First-principles data

MgLaCu₂ [Fm3̄m, no. 225], (111)-plane biaxial strain: +3.6% | r2SCAN+SOC | mean atomic volume 21.1 A^3/atom